{"compound": "AuAgPdBa", "space_group": "No. 160", "method": "r2SCAN", "unscreened plasma energy of free electrons [eV]": 4.67, "least unscreened plasma energy over polarisations [eV]": 2.86, "lowest plasmon [eV]": 19.88, "plasmonic quality −ε1/ε2 at 633 nm": 0.15, "sunlight absorbed by an opaque piece [%]": 46, "daylight through a 10 nm film [%]": 47}
{"compound": "PtNi₃Si₂", "space_group": "No. 99", "method": "r2SCAN", "unscreened plasma energy of free electrons [eV]": 3.52, "least unscreened plasma energy over polarisations [eV]": 3.13, "lowest plasmon [eV]": 19.76, "sunlight absorbed by an opaque piece [%]": 45, "daylight through a 10 nm film [%]": 24, "width of hyperbolic range [eV]": 0.00}
{"compound": "GaPt₂La", "space_group": "No. 62", "method": "r2SCAN", "unscreened plasma energy of free electrons [eV]": 3.00, "least unscreened plasma energy over polarisations [eV]": 2.46, "lowest plasmon [eV]": 12.89, "sunlight absorbed by an opaque piece [%]": 45, "daylight through a 10 nm film [%]": 20, "width of hyperbolic range [eV]": 0.00}
{"compound": "C1b RhMnSb", "method": "r2SCAN", "unscreened plasma energy of free electrons [eV]": 5.50, "lowest plasmon [eV]": 15.30, "sunlight absorbed by an opaque piece [%]": 47, "daylight through a 10 nm film [%]": 37, "mean interband ε2 from 800 to 2500 nm": 11}
{"compound": "Pt₄Rh₅", "space_group": "No. 139", "method": "r2SCAN", "unscreened plasma energy of free electrons [eV]": 7.59, "plasmonic quality −ε1/ε2 at 633 nm": 1.2, "sunlight absorbed by an opaque piece [%]": 17, "daylight through a 10 nm film [%]": 13, "width of hyperbolic range [eV]": 0.00, "mean interband ε2 from 800 to 2500 nm": 61}
{"compound": "In₆MgBa₂", "space_group": "No. 164", "method": "r2SCAN", "unscreened plasma energy of free electrons [eV]": 3.55, "least unscreened plasma energy over polarisations [eV]": 2.58, "lowest plasmon [eV]": 10.33, "plasmonic quality −ε1/ε2 at 633 nm": 0.31, "sunlight absorbed by an opaque piece [%]": 34, "daylight through a 10 nm film [%]": 22}
{"compound": "TaNiRuZn", "space_group": "F-43m", "method": "r2SCAN", "unscreened plasma energy of free electrons [eV]": 4.21, "lowest plasmon [eV]": 16.18, "sunlight absorbed by an opaque piece [%]": 46, "daylight through a 10 nm film [%]": 19, "mean interband ε2 from 800 to 2500 nm": 24}
{"compound": "Sn₄IrRuMg₂", "space_group": "No. 38", "method": "r2SCAN", "unscreened plasma energy of free electrons [eV]": 3.71, "least unscreened plasma energy over polarisations [eV]": 2.77, "lowest plasmon [eV]": 15.87, "sunlight absorbed by an opaque piece [%]": 48, "daylight through a 10 nm film [%]": 24, "width of hyperbolic range [eV]": 0.00}
{"compound": "AgScY₂O", "space_group": "No. 123", "method": "r2SCAN", "unscreened plasma energy of free electrons [eV]": 3.00, "least unscreened plasma energy over polarisations [eV]": 2.93, "lowest plasmon [eV]": 7.28, "sunlight absorbed by an opaque piece [%]": 50, "daylight through a 10 nm film [%]": 27, "width of hyperbolic range [eV]": 0.00}
{"compound": "La2RuP", "space_group": "Amm2", "method": "r2SCAN", "unscreened plasma energy of free electrons [eV]": 2.87, "least unscreened plasma energy over polarisations [eV]": 1.82, "lowest plasmon [eV]": 12.39, "sunlight absorbed by an opaque piece [%]": 44, "daylight through a 10 nm film [%]": 22, "width of hyperbolic range [eV]": 0.00}
{"compound": "In₂La₆ON", "space_group": "No. 225", "method": "r2SCAN+rVV10", "unscreened plasma energy of free electrons [eV]": 3.15, "lowest plasmon [eV]": 9.01, "plasmonic quality −ε1/ε2 at 633 nm": 0.38, "sunlight absorbed by an opaque piece [%]": 44, "daylight through a 10 nm film [%]": 30, "mean interband ε2 from 800 to 2500 nm": 25}
{"compound": "MoWTa", "space_group": "No. 42", "method": "r2SCAN", "unscreened plasma energy of free electrons [eV]": 7.24, "least unscreened plasma energy over polarisations [eV]": 6.89, "lowest plasmon [eV]": 10.61, "plasmonic quality −ε1/ε2 at 633 nm": 0.15, "sunlight absorbed by an opaque piece [%]": 35, "daylight through a 10 nm film [%]": 19}